| Compound | Symmetry | System | Theory | Remark | Result |
|---|---|---|---|---|---|
| HfO$_{2}$ (polar orthorhombic, No. 29) doped with Ca and Ta on 3.12% and 6.25% of the cation sites respectively | - | σ = 0, one Hf$_{29}$Ta$_{2}$CaO$_{64}$ SQS supercell, coherent polarization reversal with polar/spacer layer exchange | PBEsol | not checked against measurements | total energy change on polarization reversal with the dopant configuration frozen -0.1 meV per formula unit; spontaneous polarization P$_{s}$ (half the switched charge along c) 54.4 μC cm⁻² |
| HfO$_{2}$ (polar orthorhombic, No. 29) doped with Ga and V on 9.38% and 9.38% of the cation sites respectively | - | zero pressure, one Hf$_{26}$Ga$_{3}$V$_{3}$O$_{64}$ SQS | PBEsol | not checked against measurements | cell parameter a 5.264 Å; cell parameter b 4.970 Å; cell parameter c 5.019 Å |
| gaseous SbCl3(NMe3)⁺ | - | doublet, in loosely held pieces, cation of: trichloro(trimethylamine)antimony | ωB97X-D3(BJ) | - | Hirshfeld charge on Sb 0.58 e; Hirshfeld charge on each Cl atom -0.15 e; Hirshfeld spin density on Sb 0.00; unpaired spin population on each chlorine from Hirshfeld analysis 0.00 |
| bcc Fe | Im-3m | Hf on Fe's site | RPBE | - | solute local moment -0.4 Bohr magnetons; defect-induced change in total magnetic moment -3.6 Bohr magnetons |
| substitutional Pt on the Ta site in amorphous Ta$_{50}$N$_{32}$O$_{18}$ | - | site-averaged | PBEsol on r2SCAN geometries | not checked against measurements; a learned potential made the glass; other atoms move most in some hops; sites were chosen for an easy hop of the host's atom | migration barrier into a neighboring Ta vacancy 2.86 eV |
| interstitial O near the monoclinic HfO$_{2}$(001)/amorphous SiO$_{2}$ interface | - | depth 5.5 Å in amorphous SiO$_{2}$ measured from interface 1, 1 O bonds in the +2 charge state, 2 Si bonds in the -2 charge state, E$_{F}$ at VBM(m-HfO$_{2}$), chemical potential from isolated O$_{2}$ | r2SCAN | one site in one model; its depth differs with its charge; not checked against measurements | E$_{f}$ (q = +1) 0.19 eV |
| bare InP(110) surface | - | Ti atom (in Cl3Ti; bonded to 3 Cl, and to P of the surface) of the adsorbed product of the step TiCl4 → TiCl3* + Cl*, at a coverage of 0.68/nm² | r2SCAN ΔSCF on r2SCAN+rVV10 geometries | its lab check passed, but had no case like this; its calibration, in a metal, may not carry over; the product may have lower forms; less sure, as electrons probably drifted into a level that the hole pulls down; less sure for a transition metal in a compound | binding energy E$_{b}$ of the titanium 2p3/2 level with respect to the vacuum level of the surface without adsorbates (calibrated to one measured line) 461.39 eV |
| amorphous In-Zn oxide (In:Zn = 1:1) | - | O atom (neighbours Zn at 2.02 Å (which has 4 O), In at 2.12 Å (5 O), In at 2.16 Å (5 O), Zn at 2.26 Å (4 O); 1.61 Å from the defect) at an O vacancy (charge +2; the missing O was bonded to 2 In and 2 Zn; nearest metals Zn at 2.1 Å, Zn at 2.2 Å, In at 2.3 Å, In at 2.8 Å and In at 3.3 Å), 1 eV broadening, energy scale calibrated to ZnO's measured peak | LAK with a full core hole on r2SCAN geometries | such values missed their lab check; a learned potential made the glass | O K-edge absorption onset at a cross section of 0.25 Mb 531.53 eV; center of gravity of the O K-edge absorption from 528 to 548 eV 538.00 eV; O K-edge XANES peak energy (peak 1 of 3) 532.8 eV; absorption peak position E$_{peak}$ at the O K edge (peak 2 of 3) 535.8 eV; photon energy at the 3rd of 3 O K-edge absorption maxima 538.5 eV |